DFT results

[HSE06] V_O in TiN(001)/a-HfO2/TiN(001) with 5.2×10¹⁴ cm⁻² extra O, in the a-HfO2 dielectric, 4.2 Å from the terminating plane of the electrode at interface 1, first shell of 4 Hf, density per area 8.6×10¹³ cm⁻² (remark: one site in one model): change in the electrode's Bader electron count caused by the defect = 0.74, shortest Hf-Hf distance across the vacancy = 3.36 Å
[r2SCAN-D4//ωB97X-D3(BJ)] PBr3 + O⁺ + 2e⁻ channel in the electron ionization of gas-phase POBr3 (remark: not checked against measurements): 0 K thermochemical limit for the reaction = 18.88 eV
[B2GP-PLYP-D3(BJ)//ωB97X-D3(BJ)] WCl4 + O⁺ + 2e⁻ channel in the electron ionization of gas-phase WOCl4 (remark: not checked against measurements): 0 K thermochemical limit for the reaction = 20.04 eV
[RPBE on rescaled r2SCAN geometries] molybdenum phosphide (P-6m2), unsupported nanowire of diameter 0.63 nm with its axis along [10-10], made, Mo6P6 per period, 12 atoms in total (remark: this method missed its lab check on elements' work functions; partly reconstructed from the ideal cut): electron work function = 4.33 eV
[optB88-vdW//rev-vdW-DF2] reaction Mo(C6H6)(CO)3* + O* → Mo(CO)3* + cyclo[CH(O)CHCHCHCHCH]* on Mo(110) (remark: the same calculation in rev-vdW-DF2 missed its lab check; only an estimate, as no saddle converged): activation energy relative to the separately adsorbed reactants = 3.36 eV
[rev-vdW-DF2] subsurface interstitial F under the Cu(111) surface, 2.0 F atoms/nm², most stable site up to 2.15 Å deep (remark: this method missed its lab check on pure metals): energy change on inserting one F atom into the solid from gaseous HF with evolution of ½ H2 gas (negative if energy is released) = 2.36 eV, energy relative to the F adatom = 2.65 eV
[r2SCAN] hydrogen-occupied oxygen vacancy (one H) in a-In-Ga-Zn-O, metal atomic ratio In:Ga:Zn = 2:1:2, 19 sites able to capture electrons sampled, E_F − E_CBM = 0 (remark: a learned potential made the glass; not checked against measurements): proportion of sites with equilibrium charge state +1 = 100 %
[r2SCAN] interstitially incorporated Al in amorphous Al3O3N, q = +3, midgap Fermi level, mean over the most stable site in each supercell (remark: not checked against measurements; a learned potential made the glass; the glass settled further in some cells): formation energy with μ_Al = E(bulk Al) = -0.52 eV, dissolution energy with respect to a free Al atom = -4.11 eV
[RPBE] silicon (Fd-3m), shear plane (110), shear direction [001], remaining stresses zero (remark: not checked against measurements): shear strain (engineering) at peak stress = 28 %
[B2GP-PLYP-D3(BJ)//ωB97X-D3(BJ)] gas-phase dissociation GeCl2(thf) → GeCl2 + THF, thf: tetrahydrofuran (remark: not checked against measurements): energy required to break the bond at T = 0 K = 0.87 eV
[rev-vdW-DF2] the reaction Co(Cp)* + H* → Co* + CpH* on Al/Co-terminated CoAl(110) (remark: this method puts whole depositions too far uphill; the program warned about an electronic state): ΔE of reaction with adsorbates at infinite separation = 0.80 eV
[PBEsol on HSE06 geometries] β-silicon nitride (P63/m), C_Si, charge -1, spin 1/2, about C1 symmetry, nucleus: Si with 4 N at 1.72 to 1.75 Å, 2.72 Å from the atom with the most spin (remark: this charge is never the stable one; the isotropic part lacks core polarization): ²⁹Si a_iso = -46.3 MHz, ²⁹Si dipolar hyperfine coupling T (A∥ = a_iso + 2T) = -2.10 MHz
[ωB97M-V//ωB97X-D3(BJ)] gaseous GaI2, name: gallium diiodide (remark: not checked against measurements): vertical ionization energy = 8.25 eV, adiabatic ionization energy = 7.42 eV, adiabatic electron affinity E_ea = 3.22 eV
[HSE06 on r2SCAN geometries] cubic In2O3 (Ia-3) doped with 1.9×10²¹ cm⁻³ Y (6.25% of the In sites), neutral dopant in a periodic supercell, site coordinated by 6 O, undoped r2SCAN lattice parameters, site symmetry 2, without SOC (remark: not checked against measurements): calculated undoped host band gap = 2.587 eV
[r2SCAN ΔSCF] amorphous In-Ga-Zn oxide (In:Ga:Zn = 5:1:6), O atom (neighbours Zn at 1.94 Å (which has 4 O), Zn at 2.10 Å (5 O), In at 2.13 Å (4 O), In at 2.18 Å (5 O); 2.85 Å from the defect) at interstitial H (charge -1; as H on metal; nearest metals In at 1.9 Å, Zn at 1.9 Å, Zn at 3.0 Å, In at 3.1 Å and In at 3.3 Å) (remark: not checked against measurements; a learned potential made the glass; usually not the lowest form at this charge; without the cell's charged background, about 0.2 eV higher per unit of positive charge): oxygen 1s core-level binding energy minus its mean value in the film without defects = -0.36 eV
[LAK on r2SCAN geometries] amorphous phase of In-Ga-Zn-O with 1:3:6 cation stoichiometry, H atom (neighbours Ga at 1.62 Å (which has 3 O), Zn at 1.84 Å (3 O); nearest O at 2.66 and 2.80 Å) at an O vacancy holding two H (charge 0; as two H on metals; the missing O was bonded to 1 Ga and 3 Zn; nearest metals Ga at 1.9 Å, Zn at 2.0 Å, Zn at 2.0 Å, Zn at 2.3 Å and Ga at 3.4 Å) (remark: such values missed their lab check, which had only other elements; a learned potential made the glass): ²H C_Q = 0.076 MHz, electric field gradient asymmetry parameter = 0.22
[B2GP-PLYP-D3(BJ)//ωB97X-D3(BJ)] gas-phase ion-pair formation e⁻ + SiMe(OH) → Si(OH)⁺ + CH3⁻ + e⁻ (remark: not checked against measurements): 0 K thermochemical limit for the reaction = 9.71 eV
[B3LYP-D4/C-PCM] the third transition state in the aqueous cleavage of the Hf-O bond of Hf(OH)3-OZr(OH)3 (a cluster model of doped or mixed HfO2) by HF2⁻, 3 further explicit waters, etchant at 1 mol/L, a path on which the metal first binds the new group; at this point: 2 H transfers: Hf–O(leaving group) distance = 2.137 Å, modulus of the imaginary frequency ω_i = 856 cm⁻¹
[scalar-relativistic r2SCAN] an isolated pair of neutral Ca and Ni atoms, lowest electronic state found: energy of the highest occupied orbital at an internuclear distance of 0.2 Å = -4.11 eV, energy of the highest occupied orbital at an internuclear distance of 0.25 Å = -5.46 eV, energy of the highest occupied orbital at an internuclear distance of 0.3 Å = -5.17 eV, energy of the highest occupied orbital at an internuclear distance of 0.35 Å = -4.75 eV, energy of the highest occupied orbital at an internuclear distance of 0.4 Å = -4.50 eV, energy of the highest occupied orbital at an internuclear distance of 0.45 Å = -4.31 eV
[r2SCAN ΔSCF on r2SCAN+rVV10 geometries] gaseous (1,5-cyclooctadiene)(ethylcyclopentadienyl)iridium (Ir(EtCp)(cod)), C atom (bonded to H, 2 C and Ir; C-C 1.44 to 1.53 Å, C-Ir 2.11 Å; one of 4 alike), single molecule in vacuum (remark: its lab check passed, but lacked some of these elements): vacuum-referenced C 1s core-level binding energy calibrated against one experimental peak = 289.30 eV, C 1s BE shift from C with 4 bonded H neighbors in CH4 vapor = -1.54 eV, C 1s binding-energy shift excluding final-state relaxation, relative to C coordinated to 4 H in gaseous CH4 = 0.39 eV, screening term in ΔE_B(C 1s) relative to C bound to 4 H in CH4(g) = -1.93 eV
[HSE06 on r2SCAN+rVV10 geometries] vacuum-separated Hf0.5Zr0.5O2 (101) slab containing 4 cation planes and constructed from the non-centrosymmetric orthorhombic structure (space group Pca2_1), polarization along c, alternating Hf and Zr planes, 1×2 supercell, 1 O²⁻ moved from the negative to the positive surface per 74 Å² cell (remark: not checked against measurements; it may have no barrier to the lower form; only metastable; the k-mesh can miss a band edge): E_ea relative to the bulk conduction-band edge (positively polarised face) = 1.80 eV, electron affinity from the bulk CBM at the negative polar surface = 1.61 eV
[ωB97M-V//ωB97X-D3(BJ)] removal of one neutral NH2 fragment from the free PH(NH2)⁻ ion to leave PH⁻ (remark: not checked against measurements): energy change on dissociation at 0 K = 2.92 eV
[HSE06 on r2SCAN geometries] CdSe (F-43m), shifted antiphase boundary on (110), after sliding sideways from the ideal structure, repeated every 30 Å (remark: not checked against measurements; a shift away from the gap comes only from the repetition): calculated bandgap narrowing = 0.048 eV, valence band maximum relative to that of the perfect crystal = 0.109 eV, CBM shift relative to the perfect crystal = 0.060 eV
[LAK + Boltzmann transport with a constant relaxation time] rock-salt ScAs (Fm-3m), r2SCAN structure (remark: the same calculation in r2SCAN missed its lab check on Hall coefficients for a constant mean free path; the mean Hall coefficient's sign depends on the scattering that is assumed): ordinary Hall coefficient for ω_cτ ≪ 1 at 295 K (R_H < 0 for electrons) = 6.23 ×10⁻¹⁰ m³/C